{"compound": "α-cristobalite SiO2(101) with 4.9 F per nm²", "system": "band of the Si-F stretch of F bonded to Si (mixed with the motion of the slab's own bonds; 8 modes per cell), slab model with a cell area of 1.6 nm²", "method": "r2SCAN+rVV10", "mean length of the bonds involved in the stretch [Å]": 1.571, "bond-parallel Cartesian force constant k∥ between the two bonded atoms [eV/Å²]": 33.5}
{"compound": "Si(100)-(2×1) surface made up of H–Si–Si–OH dimers with all OH groups on one side of the row", "system": "band of the Si-H stretch of SiH bonded to three Si (4 modes per cell), slab model with a cell area of 1.2 nm²", "method": "PBEsol", "mean length of the bonds involved in the stretch [Å]": 1.507}
{"compound": "bare beta-Si₃N₄ (0001)", "system": "band of the N-C stretch of CH3 bonded to N (mixed with the C-C stretch of CH3 bonded to C; skeletal bend at Si bonded to four N; the lower in wavenumber of 2 such; one mode per cell) at the reacting site after the step Hf(NEtMe)4 → Hf(NEtMe)3* + NEtMe*, slab model with a cell area of 1.5 nm²", "method": "r2SCAN+rVV10", "remark": "the product may have lower forms", "mean length of the bonds involved in the stretch [Å]": 1.496, "bond-parallel Cartesian force constant k∥ between the two bonded atoms [eV/Å²]": 15.1, "contribution of the assigned motion to the band [%]": 33}
{"compound": "bixbyite In₂O₃(111) hydroxylated to 3.4 bridging OH groups per nm²", "system": "band of the symmetric C-H stretch of CH3 bonded to Si (3 modes per cell) at the reacting site after the step O-H* + SiMe3(NMe2) → O-SiMe3* + HNMe2, slab model with a cell area of 1.8 nm²", "method": "r2SCAN+rVV10", "remark": "the product may have lower forms", "mean length of the bonds involved in the stretch [Å]": 1.097}
{"compound": "H-covered In0.5Ga0.5P(001)-2×2", "system": "band of the P-P stretch of PH2 bonded to P (mixed with the motion of the slab's own bonds; one mode per cell) at the reacting site after the step PH3(g) + H* → PH2* + H2(g) (at a surface P atom; with one H on each dimer), slab model with a cell area of 1.3 nm²", "method": "PBEsol", "remark": "the product may have lower forms", "mean length of the bonds involved in the stretch [Å]": 2.193}